Calculated properties

## Ti2CrPtN [P4/mmm, tetragonal]
r2SCAN results
fractional change in magnetic moment per fractional change in volume: 1.12
B: 205 GPa

## Ti4RhIn3 [P4/mmm, tetragonal]
r2SCAN results
interband part of Im ε(ω) at a photon energy of 3 eV: 14
interband part of Im ε(ω) at a photon energy of 5 eV: 17

## Na2BaThF8 [C2]
r²SCAN shifted to the HSE06 gap results
absorption threshold for vertical transitions at α = 1 μm⁻¹: 9.08 eV
calculated optical absorption onset relative to Eg: 0.16 eV
absorption threshold for vertical transitions at α = 10 μm⁻¹: 9.32 eV
589 nm absorption coefficient due to k-conserving transitions: 0.00 per μm
maximum theoretical PV efficiency for a 0.5-micrometer-thick absorber (direct absorption only): 0.0 %

## CaPd2F6 [C2/c, monoclinic]
r2SCAN results
electron effective mass perpendicular to the ab plane: 1.8 m_e
electron effective mass along the a axis: 7.1 m_e
me* along b: 12 m_e

## CaVSb2O8 [Cmmm, orthorhombic]
r²SCAN+U results
electron DOS effective mass: 0.59 m_e
effective density of states in the conduction band at 300 K: 1.1e+19 cm^-3
separation between the lowest conduction band and the next one of the same spin: 0.58 eV
hole effective mass: 13 m_e
density-of-states mass md* for holes: 13 m_e
Nv at 300 K: 1.2e+21 cm^-3

## K2Ba3Cu2Sb2S10 [C2/m, monoclinic]
r²SCAN+rVV10 results
magnitude of the Cu quadrupole coupling constant: 13.0 MHz
highest nuclear quadrupole resonance frequency of copper: 7.07 MHz
EFG tensor eigenvalue Vzz for Sb: -26.8 ×10²¹ V/m²
EFG asymmetry parameter η at the Sb site: 0.07
magnitude of the Sb quadrupole coupling constant: 352 MHz
highest nuclear quadrupole resonance frequency of antimony: 105 MHz

## InSnSe3 [P-1, triclinic]
r²SCAN+rVV10 results
per-atom electron population of the occupied Se(4p) states: 4.5
mean energy of the filled selenium 4p states measured from the Fermi level: -2.92 eV

## Na8HfSb4 [Fd-3m]
r²SCAN+rVV10 results
electron DOS effective mass: 1.9 m_e
effective density of states in the conduction band at 300 K: 6.7e+19 cm^-3
CB1–CB2 separation: 0.00 eV
hole effective mass: 1.1 m_e
density-of-states mass md* for holes: 2.2 m_e
Nv at 300 K: 8.2e+19 cm^-3

## selenium monosulfide (SeS) [C2, monoclinic]
r²SCAN+rVV10 results
mean Bader charge on selenium atoms: 0.09 e
mean Bader charge on sulfur atoms: -0.09 e

## NaLaCl4 [C2/c]
r²SCAN + SOC results
valence-band spin splitting: 0.00 meV
VB spin-splitting coefficient α: 0.00 eV Å
spin splitting of the conduction band: 0.00 meV
spin-splitting strength α in the conduction band: 0.00 eV Å

## BaMgPtGe2 [I-4m2]
r2SCAN results
heat of formation: -0.66 eV atom⁻¹

## Ba3(CN2)2 [Immm]
r2SCAN results
interband part of Im ε(ω) at a photon energy of 0.5 eV: 18
interband part of Im ε(ω) at a photon energy of 0.75 eV: 13
interband part of Im ε(ω) at a photon energy of 1 eV: 9.6
interband part of Im ε(ω) at a photon energy of 1.25 eV: 13
interband part of Im ε(ω) at a photon energy of 1.5 eV: 9.0
interband part of Im ε(ω) at a photon energy of 2 eV: 7.9